Calculated properties

Pt6Cu5Sb (space group Immm), (001) surface, 17.8 Å film
functional: PET-OMat-S (machine-learned potential)
surface energy: 1.83 J/m2

(110) IrGe surface (space group Pnma), 6.0 Å slab
functional: DFT (PBEsol)
surface energy: 1.82 J/m2

CSi7 (space group P-4m2), neutral silicon vacancy (V_Si) (site 1 of 4), supercell size: 32 atoms
functional: optB88-vdW
density of states within about 0.4 eV of the Fermi level: 0.177 states/eV per atom

(110) NiAl5 surface (space group P4/mmm), 5.9 Å slab
functional: HLE17
remark: doubtful
density of states within about 0.2 eV of the Fermi level: 0.443 states/eV per atom

(110) FePdNi4 surface (space group C2/m), 12.8 Å slab
functional: HSEsol
density of states within about 0.2 eV of the Fermi level: 0.260 states/eV per atom
spin polarisation near the Fermi level: -22.63 %
largest spin moment on one atom: 3.504 μB

ScPd7Ga2 (space group I4/mmm)
functional: rSCAN
density of states within about 0.4 eV of the Fermi level: 0.220 states/eV per atom

Hf3V2Se10 (space group P-1), sulfur on the selenium site (S_Se) (site 4 of 5), substitution level 1/20
functional: vdW-DF-C09
remark: doubtful: the cells may differ in a second way, such as a distortion that only some of them made, so their differences needn't come from the stated change
density of states within about 0.4 eV of the Fermi level: 0.436 states/eV per atom
spin polarisation near the Fermi level: 67.04 %
net spin moment of the cell: 4.527 μB
largest spin moment on one atom: 1.349 μB

Sr3PdCu (space group P2_1/m)
functional: DFT (PBEsol)
remark: without LO-TO splitting
highest zone-center phonon: 157 cm-1

Y3Ni2Zn (space group P4/mmm), neutral nickel vacancy (V_Ni), supercell size: 24 atoms
functional: DFT (r2SCAN)
mean outward shift of the defect site's first shell of neighbours: 0.011 Å
largest shift of a host atom: 0.119 Å

Sr3Cu2O5 (space group Immm)
functional: DFT (r2SCAN)
density of states within about 0.4 eV of the Fermi level: 0.190 states/eV per atom

Mg2Pd5Ag5 (space group C2/m)
functional: MS-PBEl
density of states within about 0.4 eV of the Fermi level: 0.350 states/eV per atom

ScCuIn (space group P-62m)
functional: hybrid DFT (HSE06)
density of states within about 0.2 eV of the Fermi level: 0.276 states/eV per atom

AuBi2As (space group R3m)
functional: DFT (PBEsol)
elastic constant C33: 120.8 GPa
elastic constant C44: 33.21 GPa
Poisson's ratio (Hill average): 0.379

LaAu2Ge2 (space group I4/mmm), nickel on the gold site (Ni_Au), substitution level 1/10
functional: r²SCAN+rVV10
substitution energy: -0.11 eV

NaFeGe2O6 (space group C2/c), (001) surface, 7.9 Å film
functional: hybrid DFT (HSE06)
remark: not the ground state
ionization potential: 7.24 eV

(110) V3Mo2Rh surface (space group P4/mmm), 4.3 Å slab
functional: HSE12
remark: doubtful
work function: 4.46 eV

MnCoGe (space group P-62m)
functional: MACE-MPA-0 (machine-learned potential)
bulk modulus: 142 GPa

(101) MnGaSi surface (space group I4/mmm), 8.7 Å slab
functional: PBEsol+DMFT
largest lasting moment of a d shell in the paramagnet: 3.438 μB
largest instantaneous moment of a d shell: 3.599 μB

Ga4NAsPSb (space group C2)
functional: hybrid DFT (HSE06)
volume: 19.8 Å³/atom

Pt8PdAl2 (space group C2/m), (100) surface, 13.3 Å film
functional: optB88-vdW
density of states within about 0.2 eV of the Fermi level: 0.749 states/eV per atom

Ba2Cd2P2BrCl (space group Pm)
functional: rev-vdW-DF2
energy of mixing from BaCdPCl and BaCdPBr in the R3m structure: 1.195 meV/atom

ZrTiSn2S4Se4 (space group P-1)
functional: rev-vdW-DF2
remark: doubtful: it relaxed to a cell whose proportions differ from the given one's by over 8%
volume: 23.7 Å³/atom

CdHg3Se3Te (space group R3m), neutral tellurium-on-cadmium antisite (Te_Cd), supercell size: 32 atoms, reference: pure elements
functional: SevenNet-l3i5 (machine-learned potential)
formation energy: 1.84 eV

Mg3HfNi4 (space group P4/mmm)
functional: MACE-MPA-0 (machine-learned potential)
volume: 14.9 Å³/atom

Ba3Au4Cu2 (space group C2/m), (110) surface, 8.5 Å film
functional: SOGGA
work function: 2.80 eV

Ni3Ag3Sn2 (space group Pmm2)
functional: DFT (LDA)
density of states within about 0.4 eV of the Fermi level: 0.617 states/eV per atom

Mn6FeCo5 (space group Immm)
functional: PET-OMat-S (machine-learned potential)
formation energy: -0.03 eV/atom

CsCl-type LuCd (space group Pm-3m)
functional: DFT (r2SCAN)
density of states within about 0.2 eV of the Fermi level: 0.651 states/eV per atom
mean Fermi velocity: 5.795 10⁵ m/s

(110) Sc5Co4Pd surface (space group P4/mmm), 4.3 Å slab
functional: r²SCAN+rVV10
density of states within about 0.2 eV of the Fermi level: 1.017 states/eV per atom

(11-20) ZrTiAs2 surface (space group P6_3mc), 9.2 Å slab
functional: PET-MAD-S 1.6 (machine-learned potential)
surface energy: 1.56 J/m2

HfSnTaSe6 (space group R3)
functional: DFT (LDA)
density of states within about 0.4 eV of the Fermi level: 0.289 states/eV per atom

(110) MnCo4Ga5 surface (space group P4/mmm), 5.9 Å slab
functional: hybrid DFT (HSE06)
remark: doubtful
work function: 4.29 eV